When Fe<sub>3</sub>O<sub>4</sub>(OH) in #8 is calculated with DFT-r2SCAN, the net spin moment is 0.00 μB per atom.
When Mg<sub>2</sub>ZnN<sub>2</sub> in #194 is calculated with DFT-HSE06, the net spin moment is 0.00 μB per atom.